{"formula": "Be2 S5 Zn3", "sg": "R3m", "case": "at 10 GPa", "xc": "DFT-r2SCAN", "hole effective mass (harmonic mean over directions) [m_e]": 0.530}
{"formula": "C₁₆H₄I₄N₄", "sg": "P1̄", "case": "at 1.5 GPa", "xc": "HSE06+D3(BJ)", "calculated band gap [eV]": 1.78}
{"formula": "La3Cd2Sn4", "sg": "C2/m", "xc": "DFT-HSE06", "mean atomic volume [Å^3/atom]": 28.8}
{"formula": "Ca3 S1 Te2", "sg": "P3̄m1", "xc": "DFT-HSE06", "E_form [eV/atom]": -1.96}
{"formula": "Li1 Lu1 S2", "sg": "R3̄m", "case": "-4.5% biaxial strain in the (0001) plane", "xc": "TM", "hole effective mass (harmonic mean over directions) [m_e]": 0.517, "energy difference ΔE with respect to the unstrained lattice [meV atom⁻¹]": 47.64, "average in-plane stress (σxx + σyy)/2 (tensile > 0) [GPa]": -8.474}
{"formula": "Ca1 Ga1 Pd1", "sg": "P2₁/c", "case": "+3% biaxial strain in the (100) plane, other dimensions held", "xc": "PET-OMat-S (machine-learned potential)", "energy difference ΔE with respect to the unstrained lattice [meV atom⁻¹]": 12.22, "average in-plane stress (σxx + σyy)/2 (tensile > 0) [GPa]": 2.820}
{"formula": "IrAu5", "sg": "Cmmm", "xc": "r2SCAN-L", "remark": "doubtful: it includes the strain energy of another functional's geometry", "E_form [eV/atom]": 0.25}
{"formula": "Ga4 Ir1 Pt1 Sr2", "sg": "Amm2", "case": "+1.5% biaxial strain in the (001) plane, other dimensions held", "xc": "DFT-r2SCAN", "DOS within ~0.2 eV of EF [states/eV per atom]": 0.406, "energy difference ΔE with respect to the unstrained lattice [meV atom⁻¹]": 5.162, "average in-plane stress (σxx + σyy)/2 (tensile > 0) [GPa]": 2.750}